Q: What does r2SCAN give for rock-salt LiCl [Fm-3m] (-1% biaxial strain in the (001) plane) (remark: doubtful)?
A: The reciprocal of the direction-averaged inverse hole effective mass is 1.138 m0.